Calculations on a neutral S vacancy (Vac_S) (site 4 of 4) in hexagonal VMo2TaS8 in P-6m2 (supercell size: 36 atoms) with r2SCAN+D3(BJ) yield a max. atomic spin moment ms of 1.688 μ_B.
With PBEsol, we obtain for the (001) surface plane of monoclinic Rb2VSe5 in C2 (4.9 Å thick film) (remark: not the ground state) a max. atomic spin moment ms of 0.972 μ_B.